Simulation summary

| crystal | system | functional | remark | segregation energy from the fifth atomic layer to the third atomic layer (negative if favourable) [eV] | segregation energy from the fifth atomic layer to the top atomic layer, with that site's H gone to the gas as ½ H2 (negative if favourable) [eV] |
|---|---|---|---|---|---|
| H-covered 4H-SiC(11-20) | neutral O atom on C's site, 1.07 nm² cell | RPBE//r²SCAN+rVV10 | r2SCAN+rVV10 missed its lab check; the dopant has lost some of that site's bonds | -0.15 | -1.54 |